formula, symmetry, case, functional, remark, result
NiH(tmeda)Cl adsorbed on Al/Ni-terminated NiAl(110), -, tmeda: tetramethylethylenediamine, rev-vdW-DF2, -, net Bader charge on the adsorbate -0.69 e; work function change on adsorption (one adsorbate per 1.64 nm²) -1.13 eV; highest harmonic wavenumber of the adsorbate 3055 cm-1
polar orthorhombic HfO2, Pca2_1, B(Hf), r2SCAN with HSE06 band edges + a polaron self-interaction correction, a charge may not be stable; this method missed its lab check on levels, zero phonon line (electron capture at charge 0) 4.91 eV; relaxation energy (electron capture at charge 0) 1.20 eV; mean phonon energy (electron capture at charge 0) 56 meV; lower bound on the Huang Rhys factor (electron capture at charge 0) 21.4; classical barrier to nonradiative capture (electron capture at charge 0) 2.84 eV; emission width at 300 K (electron capture at charge 0) 0.69 eV
Ti5Si3, P6_3/mcm, "randomly placed Si atoms on Ti sites, 6.2 per 100 lattice sites, or 10% of the Ti sites", DFT-PBEsol, -, density 4.38 g/cm³; volume change from the perfect crystal with as many sites (uncertain by 0.5 points or more) -1.3 %
β-Si3N4(0001) with 6.0 NH2 and 6.0 NH per nm², -, "C atom (bonded to 2 H, C and Al; one of 3 alike) of intact adsorbed AlEt3, coverage 0.67 per nm²", r2SCAN+rVV10, -, bond length C-H 1.10 Å; bond length C-C 1.54 Å; bond length C-Al 1.99 Å; height above the adsorbate-free surface's top heavy atom 2.6 Å
gaseous GeMe4, -, name: tetramethylgermane, ωB97M-V//ωB97X-D3(BJ), not checked against measurements, vertical ionization energy 10.07 eV; adiabatic ionization energy 8.99 eV
RuSi, Pm-3m, "free-standing 0.73 nm thick (100) film, 5 atomic layers, both faces Si-terminated, 300 K, current along [010]", DFT-r2SCAN, "not checked against measurements; magnetic here, unlike the bulk, perhaps spuriously", ballistic conductance per width 5.92 G₀/nm; ballistic conductance per cross-sectional area 0.629 ×10¹⁵ S/m²; ratio to the bulk's ballistic conductance per area 1.45; ratio to the bulk's conductivity (at the same constant relaxation time) 0.637; share of the ballistic conductance in the majority spin channel 43 %
Mo(110)-(2×1) with 0.5 ML of O in threefold hollow sites, -, "C atom (in C2H5S; bonded to 2 H, C and S) of reacted EtSH (split into C2H5S (on Mo) and H (on Mo)), coverage 0.89 per nm²", r2SCAN ΔSCF on r2SCAN+rVV10 geometries, not checked against measurements; other products may be lower, "core-level C 1s binding-energy shift (relative to C bonded to 2 H, C and S in gaseous EtSH, after adding the adsorbate-free surface's work function) -1.81 eV; initial-state part of the C 1s shift (relative to C bonded to 2 H, C and S in gaseous EtSH, after adding the adsorbate-free surface's work function) 1.10 eV; final-state (screening) part of the C 1s shift (relative to C bonded to 2 H, C and S in gaseous EtSH, after adding the adsorbate-free surface's work function) -2.91 eV"
ZnInGaO4, R3m, "interstitial Fe, ordered model, charge +3, 5 unpaired electrons, no free-carrier scattering, averaged over directions", HSE06 (partly with r2SCAN force constants) + T-matrix and Boltzmann transport, "the same calculation in r2SCAN missed its lab check on dopants that give free carriers; the defect's scattering is probably a little low; leaves out scattering by the defect's spin or reorientation; the real, disordered material conducts heat much less well", threshold defect concentration (lowering the lattice thermal conductivity at 300 K by 10%) 1.2e+19 cm⁻³; threshold defect concentration (lowering the lattice thermal conductivity at 300 K by 50%) 2.7e+20 cm⁻³
amorphous In-Ga-Zn oxide (In:Ga:Zn = 10:1:1), -, "O atom (bonded to 3 In and 1 Zn; 2.79 Å from the defect) at an O vacancy holding one H (charge +1; as H on metal; the missing O was bonded to 3 In and 1 Zn; nearest metals In at 2.1 Å, In at 2.2 Å, Zn at 2.4 Å, In at 2.8 Å and In at 3.4 Å)", DFT-r2SCAN, such values missed their lab check; a learned potential made the glass, quadrupole coupling C_Q of ¹⁷O 4.10 MHz; field-gradient asymmetry η 0.61
"MoSi2 film grown by thermal ALD from sequential MoO2Br2 and SiH3CH3 exposures, in that order, on Si-terminated tetragonal-phase MoSi2(112)", -, "doses: 10 Pa for 2 s then 100 Pa for 10 s, with 5 s purges", a mean-field microkinetic model on optB88-vdW//rev-vdW-DF2 (worse than guessing on published processes), "this model missed its lab check; some by-products' volatility is assumed; saturation is unsure, as dense layers rebuild the surface; no growth of MoSi2, with solid SiO2 favoured; that may be false, as this functional puts deposition too far uphill; not yet steady", net Mo growth per cycle (400 °C) 0.00 atoms/nm²; net Si growth per cycle (400 °C) 0.00 atoms/nm²
CH3CH* dissociation to CH2CH* + H* at the (10-11) surface of ruthenium, -, -, RPBE//rev-vdW-DF2, not checked against measurements, reaction energy (each species adsorbed separately) -0.05 eV
β-Ga2O3, C2/m, "Li(Ga), on the Ga site with 4 O neighbours at a mean 1.84 Å, net spin 2 μB at charge 0 and 1 μB at charge -1", DFT-r2SCAN, from an extrapolated curve; such values missed their lab check, "relaxation energy (charge 0, from the geometry of charge -1) 0.61 eV; Huang Rhys factor (charge 0, from the geometry of charge -1) 16"
"clean CoSi2(111) whose top three atomic planes are Si, Co and Si, in that order", -, "(dimethylamino)trimethylsilane adsorbed, 1.10 nm² cell", transition-state theory on rev-vdW-DF2//r2SCAN+rVV10, not checked against measurements, Arrhenius activation energy of molecular desorption (250 °C) 0.79 eV; log10 of the rate constant of molecular desorption in s⁻¹ (150 °C) 9.7; log10 of the rate constant of molecular desorption in s⁻¹ (250 °C) 11.5; log10 of the rate constant of molecular desorption in s⁻¹ (350 °C) 12.7
elementary step AlH(CH3)2Cl* + ScCl2* → AlH(CH3)Cl* + Sc(CH3)Cl2* on Al/Sc-terminated Al3Sc(111), -, -, RPBE//rev-vdW-DF2, "the saddle is only one stage's, and another may be higher; the barrier may be too low, as DFT didn't follow the whole path; DFT didn't follow the whole path", activation barrier from the separately adsorbed reactants 0.63 eV
gas-phase dissociative electron attachment e⁻ + W(tBu)Cl5 → W(tBu)Cl4⁻ + Cl, -, -, PBE0-D3(BJ)//ωB97X-D3(BJ), not checked against measurements, thermochemical threshold energy at 0 K -0.93 eV
gas-phase reaction [LuI3]2 → 2 LuI3, -, -, a collision-limit estimate on r2SCAN-D4//PBE0-D3(BJ), not checked against measurements, log10 of an upper bound on the high-pressure rate constant in s⁻¹ (200 °C) -3.2; log10 of an upper bound on the high-pressure rate constant in s⁻¹ (300 °C) 0.7; log10 of an upper bound on the high-pressure rate constant in s⁻¹ (400 °C) 3.5
"P-doped Si3Ge (P-4m2, 0.694% of Si sites substituted, 2.5×10²⁰ cm⁻³)", -, "ordered alloy, periodic array of neutral dopants, site beside 4 Si, at the undoped r2SCAN lattice, site symmetry -42m, no spin-orbit coupling", LAK on r2SCAN geometries, "the same calculation in HSE06 missed its lab check; another form is close in energy, and other methods may prefer it", theoretical change in the band gap (undoped host with as many electrons in jellium) 0.002 eV
planar-constrained hexagonal h-Al0.75Sc0.25N with 16.7% of the cations replaced by Ga, -, "stress-free, one quasi-random Al28Sc12Ga8N48 cell", r2SCAN+rVV10, -, mean Bader charge of Al 2.51 e; mean Bader charge of Ga 1.71 e; mean Bader charge of Sc 1.88 e; mean Bader charge of N -2.22 e
one extra Sr atom in 7% F fluorosilicate glass (SiOF), -, Fermi level at mid-gap, DD-PBE0 on r2SCAN geometries, not checked against measurements; the glass is a bond-switching model, most stable charge state 2 e
c-In2O3, -, "Ni(In), charge 0, spin 1/2, on the In site with 6 O at a mean 2.18 Å, about Ci symmetry, nucleus: In with 6 O at 2.12 to 2.24 Å, 3.79 Å from the atom with the most spin, mean of 2 alike", PBEsol on HSE06 geometries, the isotropic part lacks core polarization, isotropic ¹¹⁵In hyperfine coupling a 0.61 MHz; axial ¹¹⁵In hyperfine coupling b (A∥ = a + 2b) -0.30 MHz
"amorphous mixed oxide of indium, gallium and zinc in the atomic proportions 2:1:1", -, "O atom (bonded to 2 Ga and 2 Zn at 1.89 to 2.05 Å), defect-free, quenched sample 4", LAK on r2SCAN geometries, "such values missed their lab check; a learned potential made the glass; the sign means little, as η is near 1", quadrupole coupling C_Q of ¹⁷O -2.68 MHz
(001)-oriented polar orthorhombic Hf0.5Zr0.5O2 (space group Pca2_1) between short-circuited titanium-terminated TiN(111) electrodes, -, "8 cation planes thick, ordered alloy, rock-salt TiN strained to fit the film, abrupt single-domain model, polarization counted from cubic fluorite, with 1/2 N added for each outermost cation at its top interface, at the top electrode", spin-polarized r2SCAN+rVV10 on geometries relaxed without spin, "the same calculation in r2SCAN+rVV10 missed its lab check; a band edge is near the Fermi level in r2SCAN+rVV10, so carriers may spill into the film; includes any change in the interface's bonding", change in the electron barrier on polarization switching (pointing away from the electrode minus toward it) 0.78 eV
"hydroxylated monoclinic ZrO2(-111), with 4.5 bridging OH per nm²", -, "reaction O-H* + SiMe3(NMe2) → O-SiMe3* + HNMe2 (SiMe3(NMe2) = (dimethylamino)trimethylsilane), 1.33 nm² cell", ωB97M-V//r2SCAN+rVV10, r2SCAN+rVV10 missed its lab check on barriers; includes a rearrangement of the surface, activation barrier (from the adsorbed state) 0.87 eV
aqueous cleavage of the Si-O bond of Si(OH)2-O in the ring Si(OH)2O(SiH2O) (a cluster model of strained SiO2) by F⁻, -, "3 further explicit waters, etchant at 1 mol/L, associative path", LC-ωPBE-D3(BJ)/SMD//B3LYP-D4, this method missed its lab check; the change with temperature is unreliable, "log10 of the Eyring rate per bond in s⁻¹ (80 °C, 1 mol/L of etchant) 6.6"
wurtzite GaN, P63mc, "Al on Ga's site, neutral, 1e20 defects/cm³", HSE06 (partly with r2SCAN force constants) + T-matrix and Boltzmann transport, the same calculation in r2SCAN missed its lab check, mean phonon-defect scattering rate from the force-constant change alone (1 THz) 0.00056 ns⁻¹; mean phonon-defect scattering rate from the force-constant change alone (1.5 THz) 0.0029 ns⁻¹; mean phonon-defect scattering rate from the force-constant change alone (2 THz) 0.010 ns⁻¹; mean phonon-defect scattering rate from the force-constant change alone (3 THz) 0.074 ns⁻¹; mean phonon-defect scattering rate from the force-constant change alone (4 THz) 0.53 ns⁻¹; mean phonon-defect scattering rate from the force-constant change alone (6 THz) 4.8 ns⁻¹
anatase TiO2 with 1 Al for Ti and 1 P for Ti in 8 formula units, -, "lowest arrangement found, stress-free, space group P1, the ideal anatase cell's axes a ≤ b", DFT-PBEsol, not checked against measurements, lattice constant a 3.651 Å; lattice constant b 3.850 Å; lattice constant c 9.633 Å; volume per formula unit 33.85 Å³; largest deviation of a cell angle from 90° 1.0 degrees
centrosymmetric orthorhombic (Pbcn) Hf0.5Zr0.5O2 with Ti dopants on 6.25% of the metal sites, -, "clamped to the polar phase's (001) plane at -2% biaxial strain, in its own lowest orientation, one quasi-random Hf15Zr15Ti2O64 cell", r2SCAN+rVV10, -, effective coordination number of Ti 5.6; mean bond length of Ti 1.961 Å; effective coordination number of Hf 5.8; mean bond length of Hf 2.074 Å; effective coordination number of Zr 5.8; mean bond length of Zr 2.090 Å
the reaction Mo((CH3)3CN)2(N(CH3)2)2(NH2)* → Mo((CH3)3CN)2(N(CH3)2)2* + NH2* on Mo/N-terminated β-Mo2N(001), -, -, rev-vdW-DF2, this method missed its lab check, activation barrier from the adsorbed reactant 0.40 eV
hexagonal 2H-MoTe2 (P63/mmc) with Te sites 2.08% occupied by As (5.4×10²⁰ dopants/cm³), -, "bulk layered crystal, periodic array of neutral dopants, at the undoped r2SCAN+rVV10 lattice, no spin-orbit coupling", r2SCAN on r2SCAN+rVV10 geometries, the same calculation in HSE06 missed its lab check, theoretical change in the band gap on doping (between the host-like band edges) -0.098 eV
α-cristobalite SiO2(101) with 4.9 single silanols per nm², -, "etch step (*O)3Si(OH) + H2O(g) + H2O(g) → (*O)2Si(OH)2 + *OH + H2O(g) (H2O breaking the Si-O back bond, with a second H2O as the proton's relay), 1.63 nm² cell", r2SCAN+rVV10, not checked against measurements, "co-adsorption energy of both molecules before reaction (negative if bound) -1.55 eV; reaction energy (from the separated reactants to the separated products) 0.30 eV; reaction energy (from the separated reactants to the separated products, at the best site found) -0.16 eV; reaction energy (from the separated reactants to the adsorbed products, before desorption) -0.10 eV"
"Si(100)-(2×1), with one F on each dimer atom", -, "etch step (*O)2(*SiF)SiF + F2(g) → (*O)2SiF2 + *SiF2 (F2 breaking the Si-Si dimer bond; O inserted in two of its back bonds), 1.18 nm² cell", RPBE//r2SCAN+rVV10, not checked against measurements, reaction energy (from the separated reactants to the product) -7.82 eV
vacant O site near the boundary between non-crystalline SiO2 and non-crystalline InGaZnO4 (model 2), -, "6.6 Å into the amorphous InGaZnO4 from interface 1, total charge 0, reaction: the O vacancy + H2 → 2 H on its cations", r2SCAN+rVV10, one path at one site in one model; not checked against measurements, energy of the initial state relative to the neutral site alone and H2 in the gas 0.39 eV; energy of the transition state relative to the neutral site alone and H2 in the gas 1.53 eV; energy of the final state relative to the neutral site alone and H2 in the gas -0.27 eV